compound; space group; functional; remark; result
RbAgSe; P4/nmm; TASK; doubtful; hole effective mass (harmonic mean over directions) 0.968 m₀
LiNiBr4; I-4; PBEsol+SOC; not the ground state; "hole effective mass (harmonic mean over directions) 1.364 m₀; largest atomic spin magnetic moment 1.529 μB; largest single-atom μ_orb (magnitude) 0.136 μB"
CaMgC3; Pmn21; DFT-r2SCAN; -; "hole effective mass (harmonic mean over directions) 1.196 m₀; maximum zone-centre vibrational frequency of the computational cell 1775 cm^-1"
YSc2AlO6; R3; DFT-PBEsol; -; "hole effective mass (harmonic mean over directions) 1.523 m₀; polycrystalline shear modulus in the Voigt-Reuss-Hill approximation 79.70 GPa; VRH Young's modulus 202.5 GPa; maximum zone-centre vibrational frequency of the computational cell 652.7 cm^-1; excess enthalpy over a mechanical mixture of R-3 YSc3O6 and R-3 YAl3O6 12.34 meV atom⁻¹; Poisson's ratio (Hill) 0.270"
Ba3HfZrTiO9; P3m1; MGGAC; doubtful; hole effective mass (harmonic mean over directions) 1.264 m₀
Cs3KH4O4; P1; DFT-r2SCAN; doubtful; hole effective mass (harmonic mean over directions) 2.250 m₀
K2Li2SeTe; P4mm; DFT (LDA); doubtful; hole effective mass (harmonic mean over directions) 0.798 m₀
Ca4PSbO; I4mm; DFT-PBEsol; -; "hole effective mass (harmonic mean over directions) 0.330 m₀; polycrystalline shear modulus in the Voigt-Reuss-Hill approximation 38.35 GPa; VRH Young's modulus 93.51 GPa; elastic modulus C11 118.1 GPa; elastic modulus C12 30.39 GPa"
MgZnHfTiN4; P2/m; DFT-PBEsol; doubtful: two programs disagree under PBEsol; hole effective mass (harmonic mean over directions) 0.408 m₀
Ta2SbAsO10; P-4; DFT-PBEsol; doubtful: two programs disagree under PBEsol; hole effective mass (harmonic mean over directions) 2.937 m₀
K3H2Cl; P-3m1; TASK; doubtful; hole effective mass (harmonic mean over directions) 5.861 m₀
HgCd4SSe4; Imm2; DFT-r2SCAN; -; hole effective mass (harmonic mean over directions) 0.243 m₀
MgZn2Cl6; C2/m; PBEsol+D3(BJ); doubtful; hole effective mass (harmonic mean over directions) 1.566 m₀
Mg2Cd2SeS3; P1; DFT-r2SCAN; doubtful; hole effective mass (harmonic mean over directions) 0.673 m₀
ordered Cd0.2Zn0.8S; R3m; DFT (LDA); -; hole effective mass (harmonic mean over directions) 0.446 m₀
SrCaAlTaO6; F-43m; BLYP; doubtful; hole effective mass (harmonic mean over directions) 1.167 m₀
Ba4Bi3SbO10; P1; DFT-r2SCAN; -; "hole effective mass (harmonic mean over directions) 1.769 m₀; maximum zone-centre vibrational frequency of the computational cell 644.6 cm^-1; excess enthalpy over a mechanical mixture of P21/c Ba2Bi2O5 and P21/c Ba2Sb2O5 -6.649 meV atom⁻¹"
AgCd2GaSe4; I-4; DFT-PBEsol; doubtful: the gap is so narrow that the bands may be inverted; hole effective mass (harmonic mean over directions) 0.085 m₀
ScInPbBr6; P312; DFT (LDA); -; "hole effective mass (harmonic mean over directions) 1.483 m₀; polycrystalline shear modulus in the Voigt-Reuss-Hill approximation 5.27 GPa; VRH Young's modulus 14.68 GPa; elastic modulus C11 37.15 GPa; elastic modulus C12 28.63 GPa"
Ga5Sb3Se3; Pmm2; DFT-r2SCAN; -; hole effective mass (harmonic mean over directions) 0.206 m₀
Sc2S2Te; Immm; mBJ; -; hole effective mass (harmonic mean over directions) 0.338 m₀
Bi3AlSe6; R3m; r2SCAN+D3(BJ); -; hole effective mass (harmonic mean over directions) 0.432 m₀
InGa2AlSbAs3; Amm2; DFT-HSE06; -; "hole effective mass (harmonic mean over directions) 0.114 m₀; excess enthalpy over a mechanical mixture of Amm2 InGa2AlSb4 and Amm2 InGa2AlAs4 46.40 meV atom⁻¹"
Ag2Al2SSe3; C2; TASK; doubtful; hole effective mass (harmonic mean over directions) 0.786 m₀
ZnSiO3; R3c; TASK; -; hole effective mass (harmonic mean over directions) 1.929 m₀
MgHgSn2AsP3; P1; DFT-PBEsol; -; "hole effective mass (harmonic mean over directions) 0.128 m₀; polycrystalline shear modulus in the Voigt-Reuss-Hill approximation 26.40 GPa; VRH Young's modulus 69.09 GPa; maximum zone-centre vibrational frequency of the computational cell 356.8 cm^-1; excess enthalpy over a mechanical mixture of I-4 MgHgSn2As4 and I-4 MgHgSn2P4 1.613 meV atom⁻¹; Poisson's ratio (Hill) 0.309"
Cs2SeF2Br3Cl; Fmm2; DFT-r2SCAN; doubtful; hole effective mass (harmonic mean over directions) 1.735 m₀
Ba3Sr3S2Se4; Cm; DFT (LDA); -; hole effective mass (harmonic mean over directions) 0.481 m₀
InAl2P2Bi; Cm; DFT-PBEsol; doubtful; hole effective mass (harmonic mean over directions) 0.333 m₀
Nb2O2I3Br; P1; DFT-PBEsol; doubtful; hole effective mass (harmonic mean over directions) 3.802 m₀
Sb2PS2; C2/m; r2SCAN+D3(BJ); -; "hole effective mass (harmonic mean over directions) 0.372 m₀; maximum zone-centre vibrational frequency of the computational cell 448.9 cm^-1"
Fr2Se3; Cmc21; DFT-r2SCAN; -; hole effective mass (harmonic mean over directions) 2.641 m₀